Simulation summary

Crystal  Space group  System  Method  Remark  Result
Cu$_{2}$LuSi$_{2}$  I4/mmm, No. 139  -  DFT (PBEsol)  -  ρλ product along [001] 16.29 10⁻¹⁶ Ω m²
CTa  P$\bar{6}$2m, No. 189  -  r2SCAN meta-GGA  -  ρλ product along [001] 12.60 10⁻¹⁶ Ω m²
B2 IrAl  Pm-3m  -1.5% biaxial strain in the (001) plane  optB86b-vdW  -  ρλ product along [001] 10.36 10⁻¹⁶ Ω m²; strain energy E$_{s}$ 5.130 meV/atom; mean biaxial stress (tension positive) -3.586 GPa
L12 PdCu3  Pm-3m  +0.8% biaxial strain in the (001) plane  DFT (PBEsol)  -  ρλ product along [001] 7.979 10⁻¹⁶ Ω m²; strain energy E$_{s}$ 0.790 meV/atom; mean biaxial stress (tension positive) 1.258 GPa
CdCuSi  P6$_{3}$/mmc, No. 194  -  r2SCAN meta-GGA  -  ρλ product along [001] 6.297 10⁻¹⁶ Ω m²
CuIn2  I4/mcm  on the lattice of AgIn2  DFT (PBEsol)  -  ρλ product along [001] 8.955 10⁻¹⁶ Ω m²
Hf$_{2}$Ni  I4/mcm, No. 140  -  DFT (PBEsol)  -  ρλ product along [001] 19.49 10⁻¹⁶ Ω m²
IrRu$_{5}$  R32, No. 155  -  r2SCAN meta-GGA  -  ρλ product along [001] 4.380 10⁻¹⁶ Ω m²
L12 Pd$_{3}$Ti  Pm$\bar{3}$m, No. 221  -0.8% uniaxial strain along [001]  r2SCAN meta-GGA  -  ρλ product along [001] 31.05 10⁻¹⁶ Ω m²; strain energy E$_{s}$ 0.508 meV/atom; uniaxial normal stress (compression negative) -1.362 GPa
rock-salt HfC  Fm-3m  +3% uniaxial strain along [001], other dimensions held  DFT (PBEsol)  -  ρλ product along [001] 25.26 10⁻¹⁶ Ω m²; strain energy E$_{s}$ 16.47 meV/atom; uniaxial normal stress (compression negative) 13.67 GPa
SiTa$_{2}$  I4/mcm, No. 140  at 8 GPa  r2SCAN meta-GGA  -  ρλ product along [001] 15.02 10⁻¹⁶ Ω m²
C$_{3}$Hf$_{2}$Zr  P$\bar{3}$m1, No. 164  -  DFT (PBEsol)  -  ρλ product along [001] 28.32 10⁻¹⁶ Ω m²
ε-Ti2N  P42/mnm  +3.6% biaxial strain in the (001) plane  DFT (PBEsol)  -  ρλ product along [001] 8.051 10⁻¹⁶ Ω m²; strain energy E$_{s}$ 42.62 meV/atom; mean biaxial stress (tension positive) 14.65 GPa
In$_{2}$Li$_{3}$  R$\bar{3}$m, No. 166  -  DFT (PBEsol)  -  ρλ product along [001] 21.81 10⁻¹⁶ Ω m²
P-AlCTi$_{3}$  -  -2.25% biaxial strain in the (001) plane, other dimensions held  r2SCAN meta-GGA  -  ρλ product along [001] 13.86 10⁻¹⁶ Ω m²; strain energy E$_{s}$ 20.05 meV/atom; mean biaxial stress (tension positive) -10.44 GPa
Be  P6$_{3}$/mmc, No. 194  at 2.5 GPa  DFT (PBEsol)  -  ρλ product along [001] 25.45 10⁻¹⁶ Ω m²
LaRu2Si2  I4/mmm  -  DFT (PBEsol)  -  ρλ product along [001] 9.055 10⁻¹⁶ Ω m²
Ag$_{2}$B$_{2}$CY  I4/mmm, No. 139  on the lattice of YNi2B2C  DFT (PBEsol)  -  ρλ product along [001] 14.86 10⁻¹⁶ Ω m²
CaCu5-type Cu$_{5}$La  -  -  DFT (PBEsol)  -  ρλ product along [001] 6.816 10⁻¹⁶ Ω m²
CdGeLu  P6$_{3}$mc, No. 186  -  DFT (PBEsol)  -  ρλ product along [001] 16.12 10⁻¹⁶ Ω m²
Ag$_{2}$AlCu  I$\bar{4}$m2, No. 119  -  r2SCAN meta-GGA  -  ρλ product along [001] 10.01 10⁻¹⁶ Ω m²
hexagonal close-packed Re  -  +2.4% biaxial strain in the (0001) plane  DFT (PBEsol)  -  ρλ product along [001] 4.777 10⁻¹⁶ Ω m²; strain energy E$_{s}$ 36.52 meV/atom; mean biaxial stress (tension positive) 15.93 GPa
ZrNb2C3  P-3m1  on the lattice of TaNb2C3  r2SCAN meta-GGA  -  ρλ product along [001] 12.18 10⁻¹⁶ Ω m²
AgAu$_{5}$  R32, No. 155  -  r2SCAN meta-GGA  -  ρλ product along [001] 10.28 10⁻¹⁶ Ω m²
AlB2-type B$_{2}$Zr  P6/mmm, No. 191  at 2.5 GPa  RPBE  -  ρλ product along [001] 23.87 10⁻¹⁶ Ω m²
Al$_{3}$Cu$_{2}$  P$\bar{3}$m1, No. 164  +2% biaxial strain in the (0001) plane, other dimensions held  DFT (PBEsol)  -  ρλ product along [001] 14.17 10⁻¹⁶ Ω m²; strain energy E$_{s}$ 9.789 meV/atom; mean biaxial stress (tension positive) 5.025 GPa
C$_{2}$MoTaW  R3m, No. 160  -  r2SCAN meta-GGA  -  ρλ product along [001] 12.79 10⁻¹⁶ Ω m²
AlNaSi  P4/nmm, No. 129  -1% biaxial strain in the (001) plane  DFT (PBEsol)  doubtful  ρλ product along [001] 439.8 10⁻¹⁶ Ω m²
B2 CoAl  Pm-3m  +1% uniaxial strain along [001]  r2SCAN meta-GGA  -  ρλ product along [001] 17.95 10⁻¹⁶ Ω m²; strain energy E$_{s}$ 0.999 meV/atom; uniaxial normal stress (compression negative) 2.546 GPa
Ta$_{2}$W$_{3}$  R$\bar{3}$m, No. 166  -  DFT (PBEsol)  -  ρλ product along [001] 12.03 10⁻¹⁶ Ω m²
AgAlCu$_{2}$  P$\bar{6}$m2, No. 187  on the lattice of AgCu2Sn  r2SCAN meta-GGA  -  ρλ product along [001] 10.07 10⁻¹⁶ Ω m²
hcp Mg  P6$_{3}$/mmc, No. 194  +0.5% biaxial strain in the (0001) plane  r2SCAN meta-GGA  -  ρλ product along [001] 9.870 10⁻¹⁶ Ω m²; strain energy E$_{s}$ 0.515 meV/atom; mean biaxial stress (tension positive) 0.489 GPa